crystal & case & functional & result \\
\hline
ZnF2 (110) & ligand transfer F* + SiCl2(CH3)2 → Cl* + SiFCl(CH3)2, which hands Cl to a top Zn atom (originally bonded to 5 F), 1.65 nm² slab cell & r2SCAN+rVV10 & Cl-Zn separation at the saddle point (bond formed in the reaction) 2.32 angstrom; Si-F separation at the saddle point (bond formed in the reaction) 1.98 angstrom; interatomic Si-Cl distance in the activated complex (bond cleaved by the reaction) 2.36 angstrom; lower bound on the imaginary frequency of the transition state 77 cm⁻¹ \\
clean (10-10)-oriented slab of wurtzite ZnO & ligand transfer O* + COCl2 → O-COCl* + Cl*, which hands Cl to a top Zn atom (originally bonded to 3 O), 1.34 nm² slab cell & r2SCAN+rVV10 & Cl-Zn separation at the saddle point (bond formed in the reaction) 3.62 angstrom; C-O separation at the saddle point (bond formed in the reaction) 2.13 angstrom; interatomic C-Cl distance in the activated complex (bond cleaved by the reaction) 1.75 angstrom; lower bound on the imaginary frequency of the transition state 137 cm⁻¹ \\